According to PBE, Ta₂ScYO₈ [P1, No. 1] (remark: doubtful: it includes the strain energy of another functional's geometry) has a mixing enthalpy with respect to P21 YTaO₄ and P21 ScTaO₄ of 7.293 meV atom⁻¹.